Relaxed structures from a DFT study of the aqueous equilibrium [V(H2O)6]³⁺ + C2H4NO2⁻ ⇌ [V(C2H5NO2)(OH)(H2O)4]²⁺ + H2O; ligand, in any protonation state: glycinate

They can include metastable forms and fragments. Learned potentials proposed many of the starting structures.

A dissolved species (2 C, 14 H, 1 N, 7 O and 1 V atoms, charge +2, triplet), relaxed in B3LYP-D4 in a continuum of water:
25
pbc="F F F"
V 0.919 -0.095 0.987
N -1.779 -0.607 -2.679
C -1.576 0.844 -2.436
C -0.679 1.111 -1.239
O -0.246 0.075 -0.618
O -0.433 2.291 -0.948
H -0.892 -1.09 -2.876
H -2.401 -0.757 -3.486
H -1.128 1.289 -3.335
H -2.556 1.309 -2.266
O 2.559 -0.254 0.191
O -0.826 0.104 2.176
O 1.78 -0.327 2.907
O 1.12 1.98 1.165
O 0.507 -2.158 0.926
H -2.206 -1.073 -1.866
H 2.762 -1.105 -0.232
H -1.613 -0.419 1.954
H -1.138 0.995 2.403
H 1.216 -0.709 3.6
H 2.62 -0.815 2.94
H 0.61 2.35 0.39
H 2.026 2.32 1.095
H 0.119 -2.493 0.1
H 1.234 -2.765 1.145

A dissolved species (2 C, 12 H, 1 N, 6 O and 1 V atoms, charge +2, triplet), relaxed in B3LYP-D4 in a continuum of water:
22
pbc="F F F"
V 0.941 -1.065 0.184
N -2.304 2.413 -0.396
C -2.19 1.09 -1.056
C -0.99 0.328 -0.558
O -0.225 0.793 0.33
O -0.734 -0.818 -1.038
H -1.481 3.005 -0.577
H -2.4 2.325 0.627
H -3.101 0.511 -0.852
H -2.107 1.24 -2.141
O 2.244 -0.385 1.559
O -0.264 -1.847 1.709
O 2.124 -0.197 -1.309
O 1.416 -2.753 -0.286
H 3.145 -0.09 1.343
H -0.44 -1.291 2.487
H 2.356 0.741 -1.206
H 1.985 -2.87 -1.066
H -3.131 2.92 -0.742
H -0.025 -2.725 2.051
H 2.948 -0.654 -1.551
H 2.23 -0.669 2.489

A dissolved species (2 C, 12 H, 1 N, 6 O and 1 V atoms, charge +2, triplet), relaxed in B3LYP-D4 in a continuum of water:
22
pbc="F F F"
V -0.111 0.57 -0.234
N -0.359 -1.477 0.287
C 0.882 -1.993 0.898
C 1.71 -0.834 1.434
O 2.702 -1.002 2.13
O 1.277 0.35 1.069
H -1.137 -1.54 0.951
H -0.629 -2.048 -0.52
H 0.682 -2.714 1.703
H 1.488 -2.5 0.132
O -1.231 1.368 1.334
O -1.88 0.477 -1.216
O 0.306 2.513 -0.747
O 0.95 -0.037 -1.874
H 0.14 3.234 -0.116
H 0.715 -0.838 -2.373
H -2.676 0.972 -0.956
H -2.169 1.125 1.415
H -2.162 -0.281 -1.755
H 1.093 2.754 -1.265
H 1.259 0.62 -2.521
H -0.848 1.28 2.224

A dissolved species (2 C, 14 H, 1 N, 7 O and 1 V atoms, charge +2, triplet), relaxed in B3LYP-D4 in a continuum of water:
25
pbc="F F F"
V -0.072 1.24 0.821
N -0.184 -3.057 -0.901
C 0.072 -2.116 -2.02
C 0.187 -0.677 -1.544
O 0.023 -0.476 -0.293
O 0.431 0.196 -2.396
H 0.58 -3.046 -0.212
H -1.051 -2.824 -0.397
H -0.754 -2.196 -2.739
H 1.003 -2.414 -2.521
O 0.113 2.698 1.921
O 1.955 0.758 1.176
O -0.695 0.05 2.439
O 0.384 2.338 -0.887
O -2.041 1.457 0.277
H -0.275 -4.022 -1.249
H 0.042 3.578 1.515
H 2.337 1.112 1.997
H 2.186 -0.186 1.152
H -0.471 -0.895 2.404
H -0.441 0.356 3.327
H 1.197 2.869 -0.855
H 0.492 1.667 -1.625
H -2.737 1.428 0.956
H -2.281 2.161 -0.349

A dissolved species with 12 outer waters (2 C, 38 H, 1 N, 19 O and 1 V atoms, charge +2, triplet), relaxed in B3LYP-D4 in a continuum of water:
61
pbc="F F F"
V 0.761 0.746 -0.152
N -1.884 0.614 -3.669
C -1.399 2.017 -3.67
C -0.461 2.252 -2.492
O -0.481 1.331 -1.617
O 0.236 3.284 -2.453
H -1.077 -0.053 -3.723
H -2.509 0.441 -4.464
H -0.876 2.216 -4.614
H -2.26 2.696 -3.596
O 1.774 -0.177 -1.428
O -0.451 1.596 1.254
O 1.954 0.102 1.455
O 1.786 2.496 -0.331
O -0.545 -0.884 0.105
H -2.395 0.384 -2.789
H 2.61 -0.577 -1.129
H -1.39 1.86 1.052
H -0.16 1.961 2.13
H 1.394 -0.438 2.065
H 2.672 -0.512 1.145
H 1.352 3.037 -1.037
H 1.943 3.069 0.481
H -0.362 -1.68 -0.479
H -0.494 -1.205 1.042
O -2.994 -0.109 -1.08
H -2.189 -0.46 -0.637
H -3.681 -0.781 -0.953
O -0.09 -2.934 -1.502
H 0.04 -2.447 -2.349
H -0.885 -3.511 -1.617
O 0.388 -1.097 -3.495
H 0.995 -0.713 -2.795
H 0.947 -1.29 -4.262
O -2.944 2.174 0.487
H -3.617 2.145 1.184
H -3.111 1.377 -0.07
O -2.288 -4.557 -1.738
H -2.753 -4.451 -2.583
H -2.958 -4.352 -1.066
O 1.211 -3.992 2.516
H 0.586 -4.728 2.593
H 1.507 -3.999 1.572
O 2.059 -3.781 -0.083
H 1.296 -3.526 -0.664
H 2.451 -4.569 -0.488
O 3.668 -1.592 0.275
H 3.176 -2.442 0.154
H 4.555 -1.832 0.584
O 0.495 2.605 3.544
H -0.088 3.197 4.085
H 0.876 1.961 4.161
O 0.112 -1.536 2.643
H -0.401 -1.394 3.452
H 0.463 -2.466 2.685
O 2.169 3.941 1.835
H 1.639 3.485 2.533
H 3.088 3.904 2.141
O -1.133 4.305 4.898
H -0.642 4.995 5.373
H -1.687 3.889 5.577
